DFT results

Q: What does GGA-PBEsol give for the Ta-Mo-Cr compound TaMo6Cr (Cmmm, #65)?
A: The bulk elastic modulus is 268 GPa.